{"formula": "wurtzite MgSe", "sg": "#186", "case": "substitutional vanadium on the Mg site", "xc": "HSE06", "transition level above valence band (+1/0) [eV]": 1.76, "transition level below conduction band (+1/0) [eV]": 1.92}
{"formula": "Tb5Ru19P12", "sg": "P-62m", "case": "neutral Tb vacancy, site 3g at 0.18 0 0.5, Tb-rich", "xc": "r2SCAN", "defect formation energy [eV]": 4.30}
{"formula": "tetragonal Sn2Mg4Ba(211) surface", "sg": "#136", "case": "outermost layer Mg, subsurface MgSn", "xc": "r2SCAN", "outer atoms move out from slab middle (Mg) [Å]": -0.09}
{"formula": "cristobalite-type BPO4", "sg": "#82", "case": "point defect Ge_{B}", "xc": "r2SCAN with HSE06 band edges", "remark": "further charges may be stable", "transition level above valence band (+1/0) [eV]": 5.41, "transition level below conduction band (+1/0) [eV]": 4.10, "transition level above valence band (0/-1) [eV]": 5.64, "transition level below conduction band (0/-1) [eV]": 3.88}
{"formula": "tetragonal GaPt2Zr2Sb", "sg": "#122", "case": "point defect V_{Sb}", "xc": "DD-RSH-CAM", "transition level above valence band (-2/-3) [eV]": 1.16, "transition level below conduction band (-2/-3) [eV]": 0.06}
{"formula": "triclinic MgCaP2O7", "sg": "#2", "case": "point defect Li_{Ca}", "xc": "r2SCAN with HSE06 band edges", "remark": "further charges may be stable", "transition level above valence band (0/-1) [eV]": 1.83, "transition level below conduction band (0/-1) [eV]": 5.39}
{"formula": "tetragonal In5CoDy(112) surface", "sg": "#123", "case": "outermost layer 2 In, subsurface DyCoIn", "xc": "r2SCAN", "outer atoms move out from slab middle (In) [Å]": 0.15}
{"formula": "hexagonal GaSe", "sg": "#187", "case": "point defect S_{Se}, site 2g at 0 0 0.35, in the growth that favours it most", "xc": "r2SCAN+rVV10 with HSE06 band edges", "formation energy with Fermi level in mid gap [eV]": 0.05}
{"formula": "trigonal Bi2Mg2Ca", "sg": "#164", "case": "point defect Bi_{i}", "xc": "r2SCAN+rVV10 with HSE06 band edges", "remark": "further charges may be stable", "transition level above valence band (+3/+2) [eV]": 0.08, "transition level below conduction band (+3/+2) [eV]": 1.04, "transition level above valence band (+2/+1) [eV]": 0.23, "transition level below conduction band (+2/+1) [eV]": 0.89, "transition level above valence band (+1/-1) [eV]": 0.50, "transition level below conduction band (+1/-1) [eV]": 0.61}
{"formula": "orthorhombic GaTeCl", "sg": "#58", "case": "point defect V_{Cl}, in the growth that favours it most", "xc": "r2SCAN+rVV10 with HSE06 band edges", "formation energy with Fermi level at valence band top (charge +1) [eV]": -0.19, "formation energy with Fermi level at valence band top (charge 0) [eV]": 1.21, "formation energy with Fermi level at valence band top (charge -1) [eV]": 2.82}
{"formula": "ScAg2", "sg": "I4/mmm", "case": "(001) surface, ending in Ag over Sc", "xc": "r2SCAN", "tensile surface stress averaged over directions [N/m]": 1.5}
{"formula": "CuIn0.125Al0.875Se2", "sg": "#122", "case": "substitutionally disordered alloy", "xc": "r2SCAN", "mixing energy [meV/atom]": 3.4, "interaction parameter [eV per shared site]": 0.126, "density [g/cm³]": 4.90, "volume above Vegard's law [%]": 0.0}
{"formula": "triclinic Mo3MgS4", "sg": "#2", "case": "point defect V_{Mo}, site 2i at 0.46 0.1 0.77, in the growth that favours it most", "xc": "r2SCAN with HSE06 band edges", "remark": "further charges may be stable", "formation energy with Fermi level in mid gap [eV]": 2.02}
{"formula": "rhombohedral InGeTe3", "sg": "#148", "case": "point defect As_{Te}, in the growth that favours it most", "xc": "r2SCAN+rVV10 with HSE06 band edges", "formation energy with Fermi level in mid gap [eV]": 0.79}
{"formula": "tetragonal AlCd2AgO4", "sg": "#121", "case": "point defect F_{O}", "xc": "HSE06", "transition level above valence band (+1/0) [eV]": 1.34, "transition level below conduction band (+1/0) [eV]": 0.02}
{"formula": "3C-SiC", "case": "Ca interstitial migration, +2 charge state", "xc": "CCSD(T) embedded in RPA+", "remark": "The region's orbitals weren't clearly set apart from the rest in both structures, so the two regions may not be alike; this method missed its lab check", "migration barrier (in all three dimensions) [eV]": 1.35}